r2SCAN on HSE06 geometries gives the Ge_Al–Ti_Al center in aluminum nitride (charge -1, spin 1/2, about Cs symmetry, nucleus: N with 3 Al at 1.86 to 1.88 Å and 1 Ti at 2.06 Å, 2.06 Å from the atom with the most spin, mean of 2 alike) a ¹⁴N NQCC of -0.56 MHz and a net unpaired spin inside the atomic Voronoi polyhedron of 0.026 electrons.